LaNi₂As₂ (space group P3̄m1) was studied in AM05, where its atomic volume equals 18 Å³/atom. Within mBJ, CdB₂SiO₆ (space group R3̄) is found to have a reciprocal of the direction-averaged inverse hole effective mass of 1.924 m₀. Fe3N2 (space group I4/mmm) was studied in BEEF-vdW (remark: not the ground state), where its atomic volume equals 10 Å³/atom. Within r2SCAN, Zr2CSi (space group P63/mmc) is found to have an average DOS within approximately ±0.2 eV of the Fermi level of 0.360 states/eV per atom. Within PBEsol, Au₂In₂B (space group Immm) is found to have an average DOS within approximately ±0.2 eV of the Fermi level of 0.299 states/eV per atom. zincblende mercury telluride was studied in PBEsol, where its bulk elastic modulus equals 42 GPa. In the lab, it shows a bulk modulus of 44 GPa (cubic ZnS type, mean cation polyhedral modulus, equals crystal's by symmetry). Ag₃Cu (space group Pm3̄m) was studied in HSE06 (remark: doubtful), where its mean Fermi velocity ⟨v_F⟩ equals 10.76 10⁵ m/s. Within r2SCANh, CsTlY₂Se₄ (space group P6̄m2) is found to have a theoretical minimum direct band gap of 3.237 eV. Within PET-OMAD-S+D3(BJ) (machine-learned potential), In3GaTe2SeS (space group Cm) is found to have an atomic volume of 29 Å³/atom. Within HSE06, RuPtO₄ (space group Cmmm) (ε_biax = -2.4% in the (001) plane) is found to have an E(ε) − E(0) of 18.50 meV atom⁻¹ and a mean in-plane stress (negative in compression) of -12.23 GPa. Within PBEsol, chalcopyrite beryllium silicon nitride (space group I4̄2d) is found to have a formation energy per atom of -1.4 eV/atom. Within LDA, antiperovskite Sc3InN (space group Pm-3m) is found to have an average DOS within approximately ±0.2 eV of the Fermi level of 0.441 states/eV per atom. Within WC, barium disilicide (BaSi₂) (space group P4₃32) is found to have a theoretical electronic band gap of 0.0 eV. When BaSi2 (phase not stated) is measured, the band gap is 1.3 eV (approximate value). Within PBEsol, TaCoAl (space group Imma) is found to have a frequency of the lowest Γ-point optical mode (negative values denote imaginary frequencies) of 49.40 cm-1. Within r2SCAN, Ba₂ZrPbO₆ (space group Fm3̄m) ([111] axis strained uniaxially by +1%) is found to have an E(ε) − E(0) of 0.928 meV atom⁻¹ and a uniaxial stress (tension positive) of 1.942 GPa. SnHg₄Se₄Te (space group R3m) was studied in rVV10, where its formation energy per atom equals -0.1 eV/atom. HgAlSF (space group P3m1) was studied in PET-MAD-S 1.6+D3(BJ) (machine-learned potential), where its stiffness matrix element C44 equals 1.39 GPa and its Hill-averaged Poisson ratio equals 0.327. Ag3ZnAl6 (space group P-3m1) was studied in SevenNet-l3i5 (machine-learned potential), where its formation energy per atom equals 0.0 eV/atom. Within PET-OMAD-S (machine-learned potential), ScHfSnN (space group P3̄m1) is found to have a frequency of the lowest Γ-point optical mode (negative values denote imaginary frequencies) of 59.04 cm-1. Within r2SCAN+D3(BJ)-ATM, TiZrSn2P2 (space group P4mm) is found to have an atomic volume of 20 Å³/atom. Within TM, ScZr₂Zn₆ (space group P6/mmm) (remark: doubtful: the cell isn't fully relaxed) is found to have an average DOS within approximately ±0.2 eV of the Fermi level of 0.682 states/eV per atom. Within r2SCAN+D3(BJ), CdI2-type SiS2 (space group P-3m1) (+0.5% uniaxial strain along [11-20]) is found to have a lattice parameter a of 3.274 Å, a unit cell dimension c of 5.835 Å, a theoretical density of 2.818 g/cm^3, a ⟨d_NN⟩ of 2.296 Å, a smallest first-neighbour distance of silicon of 2.296 Å and a longest Si bond length in the first coordination shell of 2.304 Å. Experimentally, unstrained SiS2 (Ibam) has a density of 2020 kg/m³ (298 K). NaLi₃ZrSe₄ (space group P4̄3m) was studied in HSE06, where its theoretical minimum direct band gap equals 4.013 eV. Sn₃GeO₈ (space group P4̄m2) was studied in r2SCAN, where its lattice parameter a equals 3.932 Å, its unit cell dimension c equals 9.947 Å, its theoretical density equals 6.011 g/cm^3 and its ⟨d_NN⟩ equals 1.980 Å.